Within HSE, EuAuP (No. 119) is found to have a computed band gap of 0.0 eV.
Within r2SCAN+rVV10, C$_{5}$H$_{4}$F$_{2}$OS$_{2}$ (No. 15) is found to have a mean electron mass of 2.06 electron masses.